According to r2SCAN, Ba3Sr5Si16 (Pm) has a volume per atom of 27.1 Å^3/atom. At the r2SCAN+rVV10 level, Sn3NbTe5 (I-4) shows a volume per atom of 30.6 Å^3/atom. At the r2SCAN+rVV10 level, (O2)Al2F8 (I4_1) shows a volume per atom of 10.1 Å^3/atom. At the r2SCAN level, Sc3O5 (C2/c) shows a volume per atom of 11.3 Å^3/atom.